With HSE06, we obtain for neutral antisite Sc on the Lu sublattice (Sc_{Lu}) in LuO6Sc2Y (space group #146) (supercell size: 40 atoms, reference: pure elements) (remark: doubtful: it includes the strain energy of another functional's geometry) an E_form of 0.0 eV.